DFT results

We ran rev-vdW-DF2 on surface-bound atomic sulfur on ruthenium (10-11) (1.5 sulfur atoms per square nanometre, energetically most favourable site) and found that its S height above the topmost atoms of the clean surface is 1.28 Å, its shortest d(S–Ru) is 2.37 Å and its net Bader charge of S is -0.46 e.
We ran rev-vdW-DF2 on the transition state of S penetration into the ferromagnetic Co(0001) surface (S coverage 2.1 nm⁻², path between the lowest-energy surface site and the lowest-energy site at 2.15–4.3 Å depth) (remark: the saddle leads to a state with a displaced host atom) and found that its S height above the topmost atoms of the clean surface is 0.57 Å, its shortest d(S–Co) is 2.12 Å, its net Bader charge of S is -0.69 e and its change in the total magnetic moment of the slab is 0.5 Bohr magnetons.